Simulation summary

GeAsSe (Pnna), interstitial P
functional: r²SCAN+rVV10
remark: the guest may have taken a host atom's site
d$_{NN}$(P–As) at q = +3: 2.39 Å
d$_{NN}$(P–As) at q = +2: 2.35 Å